We ran r2SCAN meta-GGA on the (10-14) surface of LiSc2O (R-3m) and found that its surface energy γ is 0.95 J/m2.

When the (001) surface plane of tetragonal O<sub>5</sub>Sc<sub>4</sub> (I4/m) is calculated with r2SCAN meta-GGA, the surface energy γ is 1.10 J/m2.

We ran r2SCAN meta-GGA on the (113) surface plane of tetragonal MnNi<sub>5</sub>P (P4/mmm) and found that its surface energy γ is 2.11 J/m2.

When the (114) surface plane of tetragonal CoRhTi<sub>2</sub> (P4/mmm) is calculated with r2SCAN meta-GGA, the surface energy γ is 2.33 J/m2.

When the (210) surface plane of cubic CoFeMn<sub>2</sub> (F-43m) is calculated with r2SCAN meta-GGA, the surface energy γ is 2.09 J/m2.

We ran r2SCAN meta-GGA on the (111) surface plane of tetragonal Au<sub>2</sub>Sc<sub>2</sub>Sn (P4/mbm) and found that its surface energy γ is 1.20 J/m2.

We ran r2SCAN meta-GGA on the (310) surface plane of orthorhombic NbRh<sub>3</sub>Ta<sub>2</sub> (Pmma) (remark: perhaps lowered by a distortion) and found that its surface energy γ is 2.49 J/m2.

When the (110) surface plane of fluoroperovskite caesium calcium fluoride is calculated with r2SCAN meta-GGA, the surface energy γ is 0.62 J/m2.

We ran r2SCAN meta-GGA on the (111) surface plane of tetragonal La<sub>5</sub>Si<sub>4</sub> (P4<sub>1</sub>2<sub>1</sub>2) and found that its surface energy γ is 0.98 J/m2.

We ran RPBE on the (111) surface plane of cubic Ge<sub>8</sub>Ni<sub>3</sub>Rh (Pm-3m) (no spin) and found that its surface energy γ is 0.55 J/m2.

We ran r2SCAN+rVV10 on the (012) surface plane of monoclinic GaSnY<sub>2</sub> (P2<sub>1</sub>/m) and found that its surface energy γ is 1.17 J/m2.

We ran r2SCAN meta-GGA on the (10-1) surface plane of double perovskite LuNbO<sub>6</sub>Sr<sub>2</sub> and found that its surface energy γ is 1.26 J/m2.